HSE06 run on Cu5Pt4(001) in I4/mmm, #139, slab thickness = 7.6 Å finished: calculated band gap Eg = 0.00 eV